{"compound": "hydroxylated α-Al2O3(0001) (15.3 bridging OH/nm²)", "system": "Al atom (in AlBr2; bonded to 2 Br, and to 3 O of the surface) of the adsorbed product of the step O-H* + AlBr3 → O-AlBr2* + HBr, adsorbate coverage of 0.73 per nm²", "method": "HSE06 ΔSCF on r²SCAN+rVV10 geometries", "remark": "not checked against measurements; the product may have lower forms", "ΔBE(Al 2p3/2) vs. gas-phase AlBr3 (reference Al bonded to 3 Br) [eV]": -3.70}